1. CaNiPt (space group Imma), (110) surface, ending in Ca over NiPt: r²SCAN work function 2.6 eV
2. CaBe₁₃ (space group Fm3̄c, #226), (100) surface, 2 Be termination above 2 Be and 5 Be: r²SCAN work function 4.9 eV
3. BaPtCd₂ (space group Cmcm, #63), (001) surface, Cd termination above BaPt: r²SCAN work function 3.5 eV
4. Ca2In (space group Pnma), (100) surface, ending in Ca over In: r²SCAN work function 2.9 eV
5. Ca2InN (space group Cmcm), (010) surface, ending in Ca over N: r²SCAN work function 3.0 eV
6. YNiB4 (space group I4/mmm), (101) surface, ending in 2 B over 2 Ni: r²SCAN work function 5.2 eV
7. Ag₂HgSnTe₂Se₂ (space group Fmm2, #42), (001) surface, half a plane of Ag termination above 2 Te: r2SCAN+rVV10 work function 4.5 eV
8. Pd₃CuAl₄ (space group R3, #146), (101̄1) surface, PdAl termination above CuAl: r²SCAN work function 4.4 eV